DFT results

r2SCAN run on Cu2ZnSiTe2S2 in Fmm2, orthorhombic finished: rms displacement at 298 K (S, a) = 0.098 Å, rms displacement at 298 K (S, b) = 0.096 Å, rms displacement at 298 K (S, c) = 0.096 Å
r2SCAN run on Ag2CdSiSe2S2 in Fmm2 finished: rms displacement at 298 K (Si, a) = 0.106 Å, rms displacement at 298 K (Si, b) = 0.102 Å, rms displacement at 298 K (Si, c) = 0.111 Å, rms displacement at 298 K (Se, a) = 0.165 Å, rms displacement at 298 K (Se, b) = 0.109 Å, rms displacement at 298 K (Se, c) = 0.132 Å